Q: What does DD-PBE0 on HSE06 geometries give for a Si vacancy adjacent to a S substitutional in silicon (charge +1, spin 1/2, about Cs symmetry, nucleus: Si with 4 Si at 2.35 to 2.36 Å, 5.92 Å from the atom with the most spin, mean of 2 alike)?
A: The local spin population from Voronoi analysis is 0.016 electrons.